Computed values

rev-vdW-DF2 with spin-orbit coupling gives single-layer GaSe-structured AlS atop a polar single layer of α-In$_{2}$Se$_{3}$-structured Ga$_{2}$S$_{3}$ (1×1 on 1×1 cells, the polar layer strained to fit, as the polar layer's dipole switches from away from GaSe-type AlS to toward it) (remark: not checked against measurements) a change in the conduction band offset (GaSe-type AlS's edge minus the polar layer's) of -1.466 eV and a change in the mean electrostatic potential at GaSe-type AlS's atoms relative to the polar layer's of 1.384 V.

HSE06 on r²SCAN+rVV10 geometries predicts that monolayer WS2 on a polar monolayer of α-In2Se3 (√7×√7 on 2×2 cells, rotated by 19°, the polar layer strained to fit, as the polar layer's dipole switches from away from WS2 to toward it) (remark: not checked against measurements) has a change in the WS$_{2}$ conduction band edge measured from the polar layer's conduction band edge of -1.207 eV and a change in the average electrostatic potential at the WS$_{2}$ atoms relative to that at the polar-layer atoms of 1.199 V.